{"compound": "F-terminated amorphous HfO₂ (6.7 F nm⁻²)", "system": "reaction [C2H6N]* + MoCl5 → Cl* + [C2H6N]MoCl4 at a full inhibitor layer of (dimethylamino)trimethylsilane (bound by SiMe3(NMe2) + F* → C2H6N* + SiC3H9F; 2.5 per nm²), 1.19 nm² surface unit cell, gas-phase pressure of 10 Pa", "method": "transition-state theory on r2SCAN+rVV10", "remark": "not checked against measurements; an unconfirmed saddle; in the adsorbed product the ligand only bridges to the surface; one patch of a glass that a learned potential made; other bonds change too; the slab has a lower form; with estimated vibrations", "log10 of the reverse rate constant in s⁻¹ (400 °C)": 3.4}